First-principles data

Calculations on a surface Mo atom (bonded to O and 10 Mo, and to Cl of the adsorbate; 1.1 Å below the adsorbate-free surface's top heavy atom; one of 2 alike) beside intact adsorbed AlCl3 on Mo(110)-(2×1)-O (θ = 1/2, 3-fold hollow sites) (coverage 0.89 per nm²) with r2SCAN on r2SCAN+rVV10 geometries (remark: at best metastable, as a reacted form is lower) yield a ground-state QTAIM charge of Mo of 0.31 e, an atoms-in-molecules (AIM) charge on Mo with the core vacancy present and its charge counted of -0.12 e and a range of initial-state Mo 3d5/2 core-level shifts among like atoms (max − min) of 0.16 eV.